Calculated properties

Crystal, System, Method, Remark, Zn 2p binding energy relative to the average for zinc in the defect-free film [eV]
underdense amorphous InGaZnO₄ of density 5.24 g/cm³, "Zn atom (neighbours O at 1.89, 1.97, 1.97 and 2.05 Å; nearest metal Zn at 2.77 Å), defect-free, quenched sample 1", r²SCAN ΔSCF, not checked against measurements; a learned potential made the glass, 0.12